GeMg2P4Sn (I-4), carriers: electrons by HSE06 hybrid DFT => HSE06 electron effective mass along the lightest direction 0.41 mₑ, largest principal electron effective mass (HSE06) 0.49 mₑ, assured HSE06 electron DOS effective mass 0.42 mₑ, HSE06 conduction-band complexity factor 1.7, assured Fermi surface complexity factor for electrons from HSE06 1.1, smallest HSE06 direct gap between the first and second conduction bands near the band edge 0.10 eV